Calculated properties

r2SCAN run on amorphous In-Ga-Zn oxide (In:Ga:Zn = 2:1:3), O atom (bonded to 3 In and 1 Ga; 2.83 Å from the defect) at an O vacancy holding one H (charge -1; as H on metal; the missing O was bonded to 2 In, 1 Ga and 1 Zn; nearest metals In at 2.0 Å, In at 2.2 Å, Zn at 2.5 Å, Ga at 3.0 Å and Zn at 3.1 Å) (remark: such values missed their lab check; a learned potential made the glass; metals trap two of the electrons, and in HSE06 such forms are almost never as stable as charge +1; the sign means little, as η is near 1) finished: ¹⁷O quadrupolar coupling constant C_Q = 3.12 MHz, quadrupolar asymmetry parameter ηQ = 0.93
r2SCAN on HSE06 geometries run on monoclinic HfO2 (P21/c), Sr on Hf's site next to W on Hf's site, charge -2, spin 1, about C1 symmetry, nucleus: W with 7 O at 1.95 to 2.24 Å, part of the defect and with the most spin finished: net spin within the atom's Voronoi cell = 1.437 electrons
r2SCAN run on α-Al2O3 (R-3c), Ca on Al's site next to Cl on O's site, charge 0, atom: Cl with 3 Al at 2.13 to 2.24 Å, 1 Ca at 2.49 Å and 5 O at 2.70 to 2.73 Å, part of the defect finished: net Bader charge on Cl in the ground state = -0.87 e
r2SCAN on r2SCAN+rVV10 geometries run on (101) surface of α-cristobalite SiO2 bearing 2.4 trimethylsiloxy and 2.4 OH groups per square nanometer, S atom (bonded to C and Si of the surface) of reacted atomic S (turned into CH3S (with CH3 from the slab, on Si)), adsorbed at a surface density of 0.61 × 10¹⁴ per cm² (remark: one of several forms of this termination; other products may be lower) finished: S Bader charge (ground state) = -0.73 e, final-state Bader charge of S, including the core-hole charge = -0.37 e, number of electrons gained by the adsorbate on core-hole formation from Bader analysis, which overestimates the charge transfer = 0.64